DFT results

crystal & system & functional & remark & result \\
\hline
amorphous In-Ga oxide (In:Ga = 1:5) & 14 O atoms (those within 4 Å of the defect) at an O vacancy holding one H (charge +1; as H on metal; the missing O was bonded to 4 Ga; nearest metals Ga at 1.9 Å, Ga at 2.2 Å, Ga at 2.3 Å, Ga at 2.5 Å and Ga at 3.3 Å) & r²SCAN & not checked against measurements; a learned potential made the glass; without the cell's charged background, about 0.2 eV higher per unit of positive charge & mean initial-state O 1s binding-energy shift (relative to the same atoms without the defect) 0.14 eV \\
normal-density amorphous SiO$_{2}$ generated by bond switching & reaction Si-O + HCl → Si-Cl + H-O of one molecule with one Si-O bond, one scissile bond of 1.64 Å selected for a low-lying transition state, with 4 O around the target Si and 2 Si around the leaving O, whose other bond is at 113° to it & rev-vdW-DF2 on r2SCAN+rVV10 geometries & the same calculation in r2SCAN+rVV10 missed its lab check on reaction energies; the glass is a bond-switching model & reaction energy (from the free gas and the empty glass, negative if favourable) 0.44 eV \\